According to r²SCAN, In5Zr (P4/mmm) has a colour CIELAB (L*) of 90, a colour CIELAB (a*) of -2, a colour CIELAB (b*) of -3 and a colour CIELAB (C*) of 4.
According to r2SCAN+U, FeAg7F12 (R-3) has a shear modulus of 10.9 GPa, a Young's modulus of 30.9 GPa, a Poisson ratio of 0.41, a density of 5.96 g/cm³, a hydrostatic bulk modulus of 54.2 GPa and a universal anisotropy index of 0.64.
At the r2SCAN+rVV10 level, Pd2Ba2As (C2/m) shows a plasma frequency of 1.98 eV, a rms Fermi velocity of 3.14 ×10⁵ m/s, a resistivity times mean free path of 42.8 ×10⁻¹⁶ Ω m², a lowest plasma frequency of 0.82 eV, a highest plasma frequency of 2.63 eV and a resistivity times mean free path along best axis of 27.0 ×10⁻¹⁶ Ω m².
According to r²SCAN, SnPd5Ti (P4/mmm) has a volume of 16.6 Å³/atom.
At the r2SCAN+rVV10 level, Mo2WTe2Se4 (P3m1) shows an energy above hull of 39 meV/atom, a cohesive energy of 4.54 eV/atom, a density of 7.63 g/cm³ and a formation energy with spin-orbit coupling of -0.507 eV/atom.
According to r2SCAN+rVV10, C8H20N6O4S2 (P-1) has an energy above hull of 114 meV/atom, a cohesive energy of 4.26 eV/atom and a density of 1.55 g/cm³.
At the r2SCAN+rVV10 level, Au2TlP (I-42d) shows an energy above hull of 110 meV/atom, a cohesive energy of 3.39 eV/atom, a density of 10.33 g/cm³ and a formation energy with spin-orbit coupling of 0.010 eV/atom.
At the r²SCAN level, K2PbO2 (potassium plumbite) (P-1) shows a shear modulus of 13.2 GPa, a Young's modulus of 33.5 GPa, a Poisson ratio of 0.27, a density of 4.69 g/cm³, a hydrostatic bulk modulus of 23.4 GPa and a universal anisotropy index of 0.44.
According to r2SCAN + SOC, Na2PdS2O8 (P-1) has a valence spin splitting of 0.00 meV, a valence spin splitting coefficient α of 0.00 eV Å, a conduction spin splitting of 0.00 meV and a conduction spin splitting coefficient α of 0.00 eV Å.
At the r²SCAN level, BaAu10Al2 (Fmmm) shows a field gradient Vzz (Ba) of 3.62 ×10²¹ V/m², a field gradient's asymmetry (Ba) of 0.40, a quadrupole coupling size (Ba) of 20.6 MHz, a highest NQR line (Ba) of 10.6 MHz, a field gradient Vzz (Al) of -0.42 ×10²¹ V/m² and a field gradient's asymmetry (Al) of 0.45.
According to r²SCAN, IrRuBaSi2 (I-4m2) has an electrons per atom (filled shells, Si 3p) of 2.9 and a band centre from the Fermi level (filled shells, Si 3p) of -3.34 eV.
At the r²SCAN level, CsAcH2F6 (C2/c) shows an electron density of states mass of 0.49 m_e, an effective density of conduction states at 300 K of 8.6e+18 per cm³, a distance to the next conduction band of 1.13 eV, a hole mass of 21 m_e, a hole density of states mass of 18 m_e and an effective density of valence states at 300 K of 1.9e+21 per cm³.
According to r²SCAN, Sn4PtRh2 (R-3m) has a states at the Fermi level of 0.36 per eV per atom.
According to r²SCAN, GaEu2O3F (P4/nmm) has a resistivity times mean free path along worst axis of 661 ×10⁻¹⁶ Ω m² and a spin polarisation of current of 50 %.
At the r2SCAN+U+rVV10 shifted to the HSE06 gap level, YFe2Br8 (Cm) shows a calculated onset above band gap of 0.05 eV, an onset of direct absorption at 10 per μm of 2.87 eV, a direct absorption at 589 nm of 4.0 per μm and an efficiency of an ideal solar cell 0.5 μm thick by direct absorption of 25.2 %.
According to r2SCAN+rVV10, VNiSe2 (P21/c) has a field gradient Vzz (Ni) of 2.85 ×10²¹ V/m², a field gradient's asymmetry (Ni) of 0.67, a quadrupole coupling size (Ni) of 11.2 MHz, a highest NQR line (Ni) of 5.99 MHz, a field gradient Vzz (V) of -3.30 ×10²¹ V/m² and a field gradient's asymmetry (V) of 0.87.
According to r²SCAN, Ca7Pd2Au2 (Imm2) has a unscreened plasma energy of free electrons of 3.05 eV, a least unscreened plasma energy over polarisations of 2.86 eV, a lowest plasmon of 8.90 eV, a plasmonic quality −ε1/ε2 at 633 nm of 1.2, a sunlight absorbed by an opaque piece of 35 % and a daylight through a 10 nm film of 48 %.
According to r2SCAN+rVV10, C8H9F8N4NiSb (P4/nmm) has an electron mass (in the ab plane) of 2.5 m_e.
According to r²SCAN, Hf6IrSe2 (P-62m) has an absorption of a small sphere in water (400 to 700 nm) of 13 μm²/μm³ and an absorption of a small sphere in water (700 to 1350 nm) of 3.8 μm²/μm³.
According to r2SCAN+U, pyrochlore V2Er2O7 has a net moment without 4f moments of 2 μB per formula unit and a magnetisation without 4f moments of 0.19 T.
At the r2SCAN+U level, IrCrO4 (Cmmm) shows a permittivity at 633 nm (ε1) of 2.7 and a permittivity at 633 nm (ε2) of 5.1.
According to r²SCAN, GaBaSbO5 (C2/c) has a field gradient Vzz (Ba) of 21.1 ×10²¹ V/m², a field gradient's asymmetry (Ba) of 0.10, a quadrupole coupling size (Ba) of 121 MHz, a highest NQR line (Ba) of 60.4 MHz, a field gradient Vzz (Ga) of -1.92 ×10²¹ V/m² and a field gradient's asymmetry (Ga) of 0.75.
At the r2SCAN shifted to the HSE06 gap level, KBa3NbO6 (R-3c) shows a refractive index at long wavelengths of 1.97, an electronic permittivity of 3.89, a refractive index at 589 nm of 2.02, a birefringence at long wavelengths of 0.022, a birefringence at 589 nm of 0.024 and a Abbe number of 29.
According to r²SCAN, Sn4Ir3MgLa2 (P-4m2) has a colour CIELAB (L*) of 72, a colour CIELAB (a*) of -1, a colour CIELAB (b*) of 5 and a colour CIELAB (C*) of 5.
According to r2SCAN+rVV10, Bi2Mg (C2/m) has a mean Bader charge (Mg) of 1.46 e and a mean Bader charge (Bi) of -0.73 e.
According to r2SCAN+rVV10 shifted to the HSE06 gap, C12H20N2O (P21) has a refractive index at 589 nm (at 19° from a) of 1.62, a refractive index at 589 nm (along b) of 1.72 and a refractive index at 589 nm (at 34° from c) of 1.84.
At the r²SCAN level, Pt2Ti2Sr (I4/mmm) shows a bulk modulus of 110 GPa.
According to r²SCAN, Au6MgSc2 (C2/m) has a mean interband ε2 from 800 to 2500 nm of 28.
At the r²SCAN level, Sn4FeMg (I4/mcm) (remark: metallic, and in good metals electrons carry most of the heat) shows a bulk over shear modulus of 1.52, a longitudinal sound speed of 3.89 km/s, a transverse sound speed of 2.30 km/s, a mean sound speed of 2.55 km/s, a Debye temperature of 271 K and a minimum lattice thermal conductivity of 0.60 W/(m K).
According to r2SCAN+U, KNiSO4F (Pna21) has an electron density of states mass of 5.5 m_e, an effective density of conduction states at 300 K of 3.3e+20 per cm³, a distance to the next conduction band of its spin of 0.07 eV, a hole mass of 5.9 m_e, a hole density of states mass of 5.0 m_e and an effective density of valence states at 300 K of 2.8e+20 per cm³.
According to r²SCAN, Cs2CaTe2O6 (R-3m) has a quadrupole coupling size (O) of 6.34 MHz and a highest NQR line (O) of 1.90 MHz.
According to r²SCAN, AlAg3La (I4mm) has a colour CIELAB (L*) of 84, a colour CIELAB (a*) of -1, a colour CIELAB (b*) of 8 and a colour CIELAB (C*) of 8.